{"compound": "AsAuCa", "space_group": "P-6m2, #187", "method": "GGA-PBEsol", "cell volume per atom [Å³ per atom]": 22.2}
{"compound": "CHf4N4Zr", "space_group": "I4mm, #107", "system": "neutral V_C, calculated in a cell of 50 atoms", "method": "HSE06", "N(E) within ~0.4 eV of EF [states/eV per atom]": 0.240}
{"compound": "Hf2Se6Ta", "space_group": "R-3, #148", "method": "HSEsol", "theoretical band gap [eV]": 0.00}
{"compound": "SbScTe", "space_group": "Pnma, #62", "method": "GGA-PBEsol", "N(E) within ~0.4 eV of EF [states/eV per atom]": 0.125}
{"compound": "Hg4O8STe", "space_group": "P2, #3", "method": "HSE06@PBE", "theoretical minimum direct band gap [eV]": 2.590}
{"compound": "Bi2CuKS4", "space_group": "P21, #4", "system": "Ca_K, 1 of 4 replaced", "method": "r²SCAN", "remark": "doubtful", "energy of substitution [eV]": -0.61}
{"compound": "AlCo3Pt2(110) surface", "space_group": "P4/mmm, #123", "system": "slab thickness = 7.6 Å", "method": "GGA-PBEsol", "N(E) within ~0.2 eV of EF [states/eV per atom]": 1.343, "spin polarization P close to the Fermi level [%]": -56.87, "highest spin magnetic moment among all atomic sites [μ_B]": 2.037}
{"compound": "Ca2Ni3P4", "space_group": "P-4m2, #115", "method": "PBEsol+DMFT", "max. long-lived d moment (PM state) [μ_B]": 0.069, "highest instantaneous on-site magnetic moment of the d electrons [μ_B]": 0.983}
{"compound": "CrKO8S2", "space_group": "P-3, #147", "system": "Cl_O (4-fold site), 1 of 24 replaced", "method": "vdW-DF2", "theoretical HOMO-LUMO gap [eV]": 0.656}
{"compound": "ZrTiSe4", "space_group": "P2/m", "system": "Na substituting for Ti, 25% Na", "method": "LAK", "N(E) within ~0.4 eV of EF [states/eV per atom]": 0.411}
{"compound": "Li2B2SeS3", "space_group": "C2", "method": "HSE06", "density [g cm⁻³]": 2.854, "mean NN distance [Å]": 2.064, "a [Å]": 9.843, "lattice constant b [Å]": 5.362, "lattice parameter c [Å]": 5.478, "lattice parameter β (conventional cell) [degrees]": 122.0}
{"compound": "CuGaNiRh", "space_group": "F-43m, #216", "method": "MACE-MPA-0 (machine-learned potential)", "polycrystalline shear modulus in the Voigt-Reuss-Hill approximation [GPa]": 43.38, "VRH Young's modulus [GPa]": 120.3, "c11 [GPa]": 195.8, "c12 [GPa]": 168.3, "c44 [GPa]": 88.86, "Voigt-Reuss-Hill Poisson ratio ν_VRH": 0.387}